[HISS] SiO2 on fully strained Si0.75Ge0.25(110) (a∥ = a_Si), Si dangling bond (backed by three Si, a centre of the Pb family) with added O near the interface, z = 0.8 Å into Si0.75Ge0.25, with z = 0 at interface 2 (remark: one site in one model; the site was built around H, so may be tight; a lower structure may be missing; the passivant also bonds to other atoms; the defect moves or rebonds away from this site; not checked against measurements): binding energy Eb referenced to an isolated O atom, positive for a bound state, with the defect charge unchanged at +1 = 6.21 eV, binding energy Eb referenced to an isolated O atom, positive for a bound state, with the defect charge unchanged at 0 = 5.82 eV, Eb vs. free O atom (EF = EV of Si0.75Ge0.25, positive when bound) = 6.21 eV, BE w.r.t. free O atom (positive = bound, midgap EF in Si0.75Ge0.25) = 5.82 eV, O binding energy relative to the gas-phase atom (positive when bound, electron chemical potential at the Si0.75Ge0.25 CBM) = 5.82 eV
[r²SCAN] Si dangling bond (backed by two Si and one O) with added O near the interface of HfO2/SiO2 on Si(001), depth 0.6 Å in the Si, upper (001) face against SiO2, interface 1 (remark: one site in one model; the site was built around H, so may be tight; a lower structure may be missing; the passivant also bonds to other atoms; the defect moves or rebonds away from this site; not checked against measurements): binding energy Eb referenced to an isolated O atom, positive for a bound state, with the defect charge unchanged at +1 = 7.00 eV, O detachment energy to a free atom (electron chemical potential at the Si valence band top, positive if bound) = 7.00 eV, oxygen binding energy referenced to the free atom for a Fermi level in the middle of the silicon band gap (positive when bound) = 6.74 eV
[HISS] O-decorated V_N near the interface between Al2O3 and GaN(0001), 1.5 Å deep in GaN, interface 1, Ga-face (0001) GaN/Al2O3 (remark: one site in one model; the defect moves or rebonds away from this site; includes a wider rearrangement of the stack; a lower state of another sort isn't counted; not checked against measurements): Eb vs. free O atom (EF = EV of GaN, positive when bound) = 3.05 eV
[HSE06] regular As-As bond + O, near the Al2O3/In0.5Ga0.5As(001) interface, As-terminated, in the In0.5Ga0.5As, 1.2 Å away from interface 1 with Al2O3, top (001) face, arsenic termination (remark: one site in one model; the passivant doesn't stay bonded at the defect; the defect moves or rebonds away from this site; not checked against measurements): BE w.r.t. free O atom (positive = bound, midgap EF in In0.5Ga0.5As) = 5.11 eV, O binding energy relative to the gas-phase atom (positive when bound, electron chemical potential at the In0.5Ga0.5As CBM) = 5.63 eV
[HSE06] regular As-As bond + O, near the Al2O3/GaAs(001) interface, As-terminated, in the GaAs, 1.0 Å away from interface 1 with Al2O3, top (001) face, arsenic termination (remark: one site in one model; the passivant doesn't stay bonded at the defect; includes a wider rearrangement of the stack; not checked against measurements): O binding energy relative to the gas-phase atom (positive when bound, electron chemical potential at the GaAs CBM) = 6.03 eV
[r²SCAN] O-decorated V_N near the interface between Al2O3 and Al0.25Ga0.75N(0001), 1.5 Å deep in Al0.25Ga0.75N, interface 1, Ga-face (0001) Al0.25Ga0.75N/Al2O3 (remark: one site in one model; the defect moves or rebonds away from this site; not checked against measurements): binding energy Eb referenced to an isolated O atom, positive for a bound state, with the defect charge unchanged at +1 = 7.59 eV, BE w.r.t. free O atom (positive = bound, midgap EF in Al0.25Ga0.75N) = 7.59 eV, O binding energy relative to the gas-phase atom (positive when bound, electron chemical potential at the Al0.25Ga0.75N CBM) = 7.59 eV
[r²SCAN] a Si dangling bond (backed by two Si and one Ge) with added O near the interface of SiO2 on Si0.5Ge0.5(001) strained to Si, 0.8 Å into the Si0.5Ge0.5 from interface 2 (remark: one site in one model; the site was built around H, so may be tight; a lower structure may be missing; the passivant also bonds to other atoms; not checked against measurements): binding energy Eb referenced to an isolated O atom, positive for a bound state, with the defect charge unchanged at -1 = 6.36 eV, Eb vs. free O atom (EF = EV of Si0.5Ge0.5, positive when bound) = 6.16 eV, BE w.r.t. free O atom (positive = bound, midgap EF in Si0.5Ge0.5) = 6.36 eV, O binding energy relative to the gas-phase atom (positive when bound, electron chemical potential at the Si0.5Ge0.5 CBM) = 6.36 eV
[HISS] an N vacancy with added O near the interface of SiO2 on Si3N4, 1.8 Å into the amorphous Si3N4 from interface 1 (remark: one site in one model; not checked against measurements): binding energy Eb referenced to an isolated O atom, positive for a bound state, with the defect charge unchanged at -1 = 7.76 eV, detachment energy of oxygen as a free atom when the Fermi level lies at the conduction band edge of amorphous Si3N4 = 7.76 eV